formula; theory; remark; result
amorphous In-Nb-O (In:Nb = 5:1); HSE06; "a learned potential made the glass; not checked against measurements"; mean electron effective mass 0.323 m_e
amorphous In_1Ga_1Zn_2O_x; r2SCAN; "a learned potential made the glass; not checked against measurements"; mean electron effective mass 0.238 m_e
amorphous In_1Ga_1Mg_1O_x; HSE06; "a learned potential made the glass; not checked against measurements"; mean electron effective mass 0.301 m_e
amorphous In2O3; TASK; "a learned potential made the glass; not checked against measurements"; mean electron effective mass 0.239 m_e
amorphous In_1Ga_3Zn_2O_x; HSE06; "a learned potential made the glass; not checked against measurements"; mean electron effective mass 0.281 m_e
amorphous Ga-Zn-O (Ga:Zn = 1:1); HSE06; "a learned potential made the glass; not checked against measurements"; mean electron effective mass 0.295 m_e
amorphous In-Sn-O (In:Sn = 9:1); TASK; "a learned potential made the glass; not checked against measurements"; mean electron effective mass 0.231 m_e
amorphous In-Zn-O (In:Zn = 2:1); HSE06; "a learned potential made the glass; not checked against measurements"; mean electron effective mass 0.221 m_e
amorphous In-Hf-O (In:Hf = 5:1); r2SCAN; "a learned potential made the glass; not checked against measurements"; "mean electron effective mass 0.250 m_e; electronic dielectric constant 4.50; density 7.47 g/cm³"
amorphous In_4Ga_1Sn_1O_x; r2SCAN; "a learned potential made the glass; not checked against measurements"; "mean electron effective mass 0.206 m_e; electronic dielectric constant 4.34; density 6.61 g/cm³"
amorphous In_2Ga_3Zn_1O_x; TASK; "a learned potential made the glass; not checked against measurements"; mean electron effective mass 0.302 m_e
amorphous Ga-Zn-O (Ga:Zn = 1:2); TASK; "a learned potential made the glass; not checked against measurements"; mean electron effective mass 0.324 m_e